DFT results

Calculations on a substitutional S impurity at the P site (S_P) in Al2NP (space group R3m, no. 160) (substituted fraction x = 1/7) with DFT (PBEsol) yield an a-axis lattice constant of 3.431 Å, a lattice constant c of 17.42 Å, an average distance from the impurity site to the 4 nearest atoms of 2.301 Å and a volume change per atom of -1.128 %. Calculations on Bi4KO6I (space group P6/mmm, no. 191) with DFT (PBEsol) yield an a-axis lattice constant of 6.026 Å, a lattice constant c of 9.639 Å, a volumetric mass density of 6.013 g/cm³, an average nearest-neighbor distance of 2.353 Å and a mean nearest-neighbour (NN) distance of potassium for a coordination number of 12 of 3.455 Å.